{"formula": "anti-aligned HfS2 bilayer in the AbC AcB registry", "case": "out-of-plane pressure of 1 GPa, stacking labeled bottom to top, anions in uppercase", "xc": "optB86b-vdW", "remark": "not checked against measurements", "calculated VBM–CBM gap [eV]": 1.11}
{"formula": "tetragonal (P42/nmc) Hf0.5Zr0.5O2 with Er on 18.8% of the cation sites and compensating vacancies on 4.69% of the O sites", "case": "stress-free, one quasi-random Hf13Zr13Er6O61 cell", "xc": "HSE06 on r2SCAN+rVV10 geometries", "remark": "not checked against measurements; the tetragonal cell is distorted, and is tetragonal only on average; nearer to cubic than to tetragonal; 4f levels left out", "calculated VBM–CBM gap (counting any defect levels) [eV]": 5.54}
{"formula": "antipolar orthorhombic (Pbca) Hf0.5Zr0.5O2 with Sn on 37.5% of the cation sites", "case": "stress-free, one quasi-random Sn12Hf10Zr10O64 cell", "xc": "r2SCAN+rVV10", "remark": "not checked against measurements", "calculated VBM–CBM gap (counting any defect levels) [eV]": 3.55}
{"formula": "antipolar orthorhombic (Pbca) HfO2 with Si on 12.5% of the cation sites, with the dopants clustered on neighbouring sites", "case": "stress-free, Hf28Si4O64 cell", "xc": "r2SCAN+rVV10", "remark": "not checked against measurements", "calculated VBM–CBM gap (counting any defect levels) [eV]": 4.26}
{"formula": "zinc blende GaN with Mg on 12.5% of the cation sites and Zr on 12.5% of the cation sites", "case": "stress-free, one quasi-random Ga36Mg6Zr6N48 cell", "xc": "r²SCAN", "remark": "the same calculation in HSE06 missed its lab check", "calculated VBM–CBM gap (counting any defect levels) [eV]": 2.16}
{"formula": "Hf0.5Zr0.5O2:Ca (3.12 cat%) in the monoclinic P21/c phase with compensating V_O on 1.56% of sites", "case": "in-plane lattice fixed to the polar phase's (001) plane at +1% biaxial strain, most stable orientation of this phase, one Zr16Hf15CaO63 special quasirandom structure", "xc": "HSE06 on r2SCAN+rVV10 geometries", "remark": "not checked against measurements", "calculated VBM–CBM gap (counting any defect levels) [eV]": 5.35}
{"formula": "wurtzite-type Al0.67Sc0.33N containing Ge at 6.25% of cation sites and charge-balancing cation vacancies at 2.08% of cation sites", "case": "unstressed, one Al28Sc16Ge3N48 SQS, +P to −P along the lowest unconstrained path located, 48 f.u. switched", "xc": "HSE06 on r2SCAN+rVV10 geometries", "calculated VBM–CBM gap (at the transition state) [eV]": 3.71}
{"formula": "polar orthorhombic (Pca21) Hf0.5Zr0.5O2 with Sc on 12.5% of the cation sites and compensating vacancies on 3.12% of the O sites", "case": "stress-free, one quasi-random Hf14Zr14Sc4O62 cell, uniform polarization reversal with oxygen crossing the cation planes, through Pbcm", "xc": "HSE06 on r2SCAN+rVV10 geometries", "calculated VBM–CBM gap (at the transition state) [eV]": 4.57}
{"formula": "Mg-substituted polar orthorhombic ZrO2 with Mg on 3.12% of cation sites and 1.56% of the O sites vacant to compensate it", "case": "no applied stress, one quasirandom Zr31MgO63 supercell, single-domain homogeneous reversal, Pbcm-mediated, O crossing from one side of the cation planes to the other", "xc": "HSE06 on r2SCAN+rVV10 geometries", "calculated VBM–CBM gap (at the transition state) [eV]": 4.89}
{"formula": "scandium-doped Hf0.5Zr0.5O2, antipolar orthorhombic phase (Pbca), 6.25% of cation sites doped, 1.56% of oxygen sites vacant as compensation", "case": "in-plane lattice fixed to the polar phase's (111) plane at +2% biaxial strain, most stable orientation of this phase, one Hf15Zr15Sc2O63 special quasirandom structure", "xc": "r²SCAN", "remark": "not checked against measurements", "calculated VBM–CBM gap (counting any defect levels) [eV]": 4.13}
{"formula": "aluminum-doped HfO2, antipolar orthorhombic phase (Pbca), 6.25% of cation sites doped, 1.56% of oxygen sites vacant as compensation", "case": "in-plane lattice fixed to the polar phase's (111) plane at 0% biaxial strain, most stable orientation of this phase, one Hf30Al2O63 special quasirandom structure", "xc": "r2SCAN+rVV10", "remark": "not checked against measurements", "calculated VBM–CBM gap (counting any defect levels) [eV]": 4.24}
{"formula": "Y-substituted polar orthorhombic Hf0.5Zr0.5O2 with Y on 6.25% of cation sites and 1.56% of the O sites vacant to compensate it", "case": "uniform cation-plane-crossing switching path through Pbcm (oxygen crosses), (001) film, ε_biax = -2%, one quasirandom Hf15Zr15Y2O63 cell", "xc": "HSE06 on r2SCAN+rVV10 geometries", "calculated VBM–CBM gap (at the transition state) [eV]": 4.89}
{"formula": "perovskite CaTiO3", "case": "(001) film at -3% biaxial strain, space group Pm", "xc": "DD-PBE0 on r2SCAN+rVV10 geometries", "remark": "not checked against measurements", "calculated VBM–CBM gap [eV]": 4.29}
{"formula": "non-polar orthorhombic (Pbcn) HfO2 with Zr on 75% of the cation sites, with the dopants filling adjacent cation planes in turn, normal to the polar phase's b axis", "case": "Zr24Hf8O64 supercell, zero stress", "xc": "GGA-PBEsol", "calculated VBM–CBM gap (counting any defect levels) [eV]": 4.55}
{"formula": "wurtzite GaN with Ca on 8.33% of the cation sites and Zr on 8.33% of the cation sites", "case": "stress-free, one quasi-random Ga40Ca4Zr4N48 cell", "xc": "r²SCAN", "remark": "the same calculation in HSE06 missed its lab check", "calculated VBM–CBM gap (counting any defect levels) [eV]": 2.07}
{"formula": "rock salt AlN with Mg on 12.5% of the cation sites and Mo on 4.17% of the cation sites", "case": "stress-free, one quasi-random Al40Mg6Mo2N48 cell", "xc": "HSE06 on r2SCAN+rVV10 geometries", "remark": "this method missed its lab check", "calculated VBM–CBM gap (counting any defect levels) [eV]": 1.48}